At the rSCAN level, CsCl-type strontium monoxide shows a hole effective mass m_h* harmonically averaged over directions of 0.776 m₀.
At the r²SCAN+rVV10 level, Zr3GeP in Cmcm shows a N(E) within ~0.4 eV of E_F of 0.562 states/eV per atom.
At the DFT (LDA) level, TiTaSTe3 in P3m1 shows an average volume per atom of 23.4 Å3/atom.
According to DFT-PBEsol, La2NOCl in P3m1 has a single-crystal elastic constant C33 of 86.92 GPa, a single-crystal elastic constant C44 of 35.94 GPa, a polycrystalline Poisson's ratio ν (Hill average) of 0.300, a longitudinal wave speed c_L in a polycrystal of 4.558 km s⁻¹, a S-wave velocity of the polycrystalline material of 2.434 km s⁻¹ and a Debye characteristic temperature from elastic data of 296.8 K.